First-principles data

Ag2CdTl (Pmm2), -1% uniaxial strain along [100]
functional: DFT-PBE
electronic density of states near the Fermi level (within about 0.2 eV): 0.308 states/eV per atom
σ (uniaxial, tension positive): -0.507 GPa

B2 NiZr
functional: LDA+SOC
electronic density of states near the Fermi level (within about 0.2 eV): 1.125 states/eV per atom
average vF: 4.438 10⁵ m/s